Simulation summary

Formula	System	Method	Remark	Result
amorphous indium-gallium oxide (1:2 In:Ga)	Ga atom (neighbours O at 1.81, 1.84, 1.85 and 1.85 Å; nearest metal In at 3.07 Å; 2.44 Å from the defect) at interstitial H (charge +1; as a hydroxyl; nearest metals Ga at 2.4 Å, In at 2.8 Å, Ga at 2.8 Å, In at 3.0 Å and Ga at 3.1 Å)	HSE06 ΔSCF on r²SCAN geometries	not checked against measurements; a learned potential made the glass; without the cell's charged background, about 0.2 eV higher per unit of positive charge	ΔEB(Ga 2p) with respect to the pristine-film Ga average 0.13 eV
amorphous Ga2O3	Ga atom (with a share of the trapped electrons; neighbours O at 1.89, 1.91 and 2.00 Å; nearest metal Ga at 2.54 Å; 1.4 Å from the defect) at an O vacancy (charge 0; the missing O was bonded to 3 Ga; nearest metals Ga at 1.4 Å, Ga at 1.7 Å, Ga at 2.3 Å, Ga at 3.0 Å and Ga at 3.6 Å)	LAK ΔSCF on r²SCAN geometries	not checked against measurements; a learned potential made the glass	ΔEB(Ga 2p) with respect to the pristine-film Ga average -0.54 eV
amorphous In-Ga-Zn oxide (In:Ga:Zn = 2:1:2)	Ga atom (neighbours O at 1.84, 1.85 and 1.86 Å; H at 1.62 Å; nearest metal Zn at 2.95 Å; 1.62 Å from the defect) at an O vacancy holding one H (charge +1; as H on metal; the missing O was bonded to 1 In, 1 Ga and 1 Zn; nearest metals Ga at 1.9 Å, Zn at 2.2 Å, Zn at 2.7 Å, In at 3.0 Å and Ga at 3.7 Å)	HSE06 ΔSCF on r²SCAN geometries	not checked against measurements; a learned potential made the glass; without the cell's charged background, about 0.2 eV higher per unit of positive charge	ΔEB(Ga 2p) with respect to the pristine-film Ga average 0.44 eV
a-In–Ga–Zn–O with cation ratio In:Ga:Zn = 3:2:1	Ga atom (with a share of the trapped electrons; neighbours O at 1.87, 1.91 and 1.98 Å; nearest metal In at 2.68 Å; 1.53 Å from the defect) at an O vacancy (charge 0; the missing O was bonded to 2 In, 1 Ga and 1 Zn; nearest metals Ga at 1.5 Å, In at 2.1 Å, In at 2.6 Å, Zn at 2.9 Å and Zn at 3.0 Å)	r²SCAN ΔSCF	not checked against measurements; a learned potential made the glass	ΔEB(Ga 2p) with respect to the pristine-film Ga average -0.51 eV
a-SiO2/a-InGaZnO4 stack (model 2)	Ga atom (bonded to 3 O at 1.78 to 1.83 Å and 1 Cl at 2.26 Å; bonded to the added Cl; 6.3 Å into the amorphous InGaZnO4 from the interface) at an O vacancy with added Cl (charge +1; 6.4 Å into the amorphous InGaZnO4 from the interface) in a stack	r²SCAN ΔSCF on HSE06 geometries	atoms' shifts narrowly missed their lab check; one small model of the interface; includes a wider rearrangement of the stack	Ga 2p core-electron binding energy shift (ΔCEBE), zeroed at the interior average of the amorphous InGaZnO4 film without the defect 0.27 eV
amorphous HfO2 on amorphous InGaZn4O7	Ga atom (bonded to 4 O at 1.83 to 1.88 Å; 3.4 Å from the defect's centre; 4.5 Å into the amorphous InGaZn4O7 from the interface) at N on O's site with added H (charge +6; 4.0 Å into the amorphous InGaZn4O7 from the interface) in a stack	PBEsol ΔSCF on HSE06 geometries	atoms' shifts narrowly missed their lab check; one small model of the interface; includes a wider rearrangement of the stack; an unsure alignment; atoms move off their sites	Ga 2p core-electron binding energy shift (ΔCEBE), zeroed at the interior average of the amorphous InGaZn4O7 film without the defect 0.13 eV; Ga 2p initial-state shift with respect to the average binding energy in the interior of the amorphous InGaZn4O7 without the defect 0.18 eV; Ga 2p binding energy shift arising from final-state effects, relative to the average line inside the amorphous InGaZn4O7 in the absence of the defect -0.05 eV
non-crystalline InGaZnO4 formed by cooling at 3 kelvin per picosecond	Ga atom (neighbours O at 1.84, 1.87 and 1.89 Å; H at 1.52 Å; nearest metal Zn at 2.97 Å; 1.52 Å from the defect) at an O vacancy with one H 3.7 Å away (charge -1; as H on metal; the missing O was bonded to 1 In, 1 Ga and 2 Zn; the metals nearest to the vacant site are Ga at 1.2 Å, Ga at 1.7 Å, Ga at 2.8 Å, Zn at 3.0 Å and In at 3.3 Å)	r²SCAN ΔSCF	not checked against measurements; a learned potential made the glass; it may ionize in a larger cell; metals trap two of the electrons, and in HSE06 such forms are almost never as stable as charge +1; without the cell's charged background, about 0.2 eV higher per unit of positive charge	ΔEB(Ga 2p) with respect to the pristine-film Ga average 0.02 eV
a-In–Ga–Zn–O with cation ratio In:Ga:Zn = 1:1:2	Ga atom (with a share of the trapped electrons; neighbours O at 1.82, 1.87 and 1.91 Å; nearest metal Ga at 2.54 Å; 1.75 Å from the defect) at an O vacancy (charge 0; the missing O was bonded to 2 Ga and 1 Zn; nearest metals Ga at 1.5 Å, Ga at 1.7 Å, Zn at 2.0 Å, Zn at 3.5 Å and Ga at 3.6 Å)	LAK ΔSCF on r²SCAN geometries	not checked against measurements; a learned potential made the glass	ΔEB(Ga 2p) with respect to the pristine-film Ga average -0.44 eV